Crystal & System & Method & Remark & Reaction free energy ΔG (T = 25 °C, p = 1 bar for each gas) [eV] & Reaction free energy ΔG (T = 400 °C, p = 1 bar for each gas) [eV] & Reaction free energy ΔG (T = 900 °C, p = 1 bar for each gas) [eV] \\
\hline
hydrogenated amorphous silicon carbonitride (SiCN:H) with 39% H (modelled as Si36N22C28H54) & reaction Si-C + H2S → Si-SH + H-C of one molecule with one Si-C bond, at one 1.92 Å bond picked for a low transition state, with the attacked Si bonded to 2 N and 2 C, and the leaving C to 1 H and 3 Si at angles of 93°, 102° and 146° to the bond & r2SCAN+rVV10 & this method missed its lab check on reaction energies; the glass is a bond-switching model & 0.07 & 0.71 & 1.52 \\
organosilicate glass (SiCOH) with CH3/Si = 2/3 (Si$_{27}$C$_{18}$O$_{45}$H$_{54}$ model) & reaction Si-O + H2 → Si-H + H-O of one molecule with one Si-O bond, representative scissile bond of 1.61 Å, attacked Si center 4-fold coordinated by O, departing O 2-fold by Si with a bond angle of 145° & r2SCAN+rVV10 & this method missed its lab check on reaction energies; the glass is a bond-switching model & 1.84 & 2.32 & 2.95 \\